First-principles data

When ordered AgTe0.5S1.5 in Cc, monoclinic is calculated with r2SCAN + SOC, the Seebeck coefficient along the maximum-conductivity direction at zero doping and T = 900 K is -559 μV/K, the Seebeck coefficient α without doping (second most conductive axis, T = 900 K) is -295 μV/K and the zero-doping Seebeck coefficient at 900 K in the third most conductive principal direction is -404 μV/K.

When LiBeAs in P4/nmm, tetragonal is calculated with r2SCAN + SOC, the thermopower S (undoped, a direction, 900 K) is -28 μV/K and the S_c (undoped, 900 K) is 377 μV/K.

We ran HSE06 + SOC on In2TeSe in P-6m2 and found that its S_undoped(300 K) is -329 μV/K, its S_undoped(600 K) is -192 μV/K and its S_undoped(900 K) is -145 μV/K.

We ran HSE06 + SOC on ordered Hg0.25Cd0.75S in P-43m, cubic and found that its S_undoped(900 K) is -581 μV/K.

We ran r2SCAN + SOC on TiGeTe6 in C2/m, monoclinic (remark: The undoped crystal's own electrons and holes change the coefficient by 10 μV/K or more up to 10¹⁹ per cm³ at 600 K and up to 10²⁰ at 900 K, and the second set's often at heavier doping and lower temperature too. Those values, of which some even have their sign reversed, hang on the gap, and on giving electrons and holes the same relaxation time. r2SCAN usually makes a gap too narrow. HSE06 gives these bands a gap of 0.48 eV) and found that its zero-doping Seebeck coefficient at 300 K in the third most conductive principal direction is -425 μV/K, its zero-doping Seebeck coefficient at 600 K in the third most conductive principal direction is -251 μV/K and its zero-doping Seebeck coefficient at 900 K in the third most conductive principal direction is -158 μV/K.

We ran r2SCAN + SOC on Na2YbCdSb2 in Pmc21 (remark: The undoped crystal's own electrons and holes change the coefficient by 10 μV/K or more up to 10²¹ per cm³ at 300 K, up to 10²¹ at 600 K and up to 10²¹ at 900 K, and the second set's often at heavier doping and lower temperature too. Those values, of which some even have their sign reversed, hang on the overlap, and on giving electrons and holes the same relaxation time. r2SCAN can close a real gap. HSE06 gives these bands a gap of 0.68 eV; The holes are so heavy that they may hop rather than move in bands, which the calculation assumes) and found that its S_c (undoped, 300 K) is -120 μV/K, its S_c (undoped, 600 K) is -109 μV/K and its S_c (undoped, 900 K) is -101 μV/K.

We ran r2SCAN + SOC on Ba2ZnSbN in P2_1/m, monoclinic (remark: The undoped crystal's own electrons and holes change the coefficient by 10 μV/K or more up to 10¹⁸ per cm³ at 600 K and up to 10¹⁹ at 900 K, and the second set's often at heavier doping and lower temperature too. Those values hang on the gap, and on giving electrons and holes the same relaxation time. r2SCAN usually makes a gap too narrow. HSE06 gives these bands a gap of 0.96 eV) and found that its S_undoped(300 K) is 552 μV/K, its S_undoped(600 K) is 279 μV/K and its S_undoped(900 K) is 194 μV/K.

When CaZn2As2 in P-3m1, trigonal is calculated with HSE06 + SOC, the thermopower S (undoped, a direction, 600 K) is -393 μV/K, the thermopower S (undoped, a direction, 900 K) is -330 μV/K, the S_c (undoped, 600 K) is 566 μV/K and the S_c (undoped, 900 K) is 430 μV/K.

When TiRhAs in F-43m is calculated with r2SCAN + SOC (remark: The undoped crystal's own electrons and holes change the coefficient by 10 μV/K or more up to 10¹⁸ per cm³ at 900 K, and the second set's often at heavier doping and lower temperature too. Those values hang on the gap, and on giving electrons and holes the same relaxation time. r2SCAN usually makes a gap too narrow. HSE06 gives these bands a gap of 1.59 eV), the S_undoped(600 K) is -78 μV/K and the S_undoped(900 K) is 60 μV/K.

We ran r2SCAN + SOC on Hg2ZnS3 in P3m1, trigonal (remark: The undoped crystal's own electrons and holes change the coefficient by 10 μV/K or more up to 10¹⁹ per cm³ at 600 K and up to 10¹⁹ at 900 K, and the second set's often at heavier doping and lower temperature too. Those values, of which some even have their sign reversed, hang on the gap, and on giving electrons and holes the same relaxation time. r2SCAN usually makes a gap too narrow. HSE06 gives these bands a gap of 0.97 eV) and found that its S_undoped(300 K) is -467 μV/K, its S_undoped(600 K) is -229 μV/K and its S_undoped(900 K) is -159 μV/K.

When Ag3O in P-31m, trigonal is calculated with HSE06 + SOC, the S_undoped(300 K) is -114 μV/K, the S_undoped(600 K) is -96 μV/K and the S_undoped(900 K) is -85 μV/K.

When Ag3PO4 in I-42m, tetragonal is calculated with r2SCAN + SOC (remark: The undoped crystal's own electrons and holes change the coefficient by 10 μV/K or more up to 10¹⁹ per cm³ at 600 K and up to 10²⁰ at 900 K, and the second set's often at heavier doping and lower temperature too. Those values, of which some even have their sign reversed, hang on the gap, and on giving electrons and holes the same relaxation time. r2SCAN usually makes a gap too narrow. HSE06 gives these bands a gap of 1.64 eV), the S_undoped(300 K) is -415 μV/K, the S_undoped(600 K) is -219 μV/K and the S_undoped(900 K) is -165 μV/K.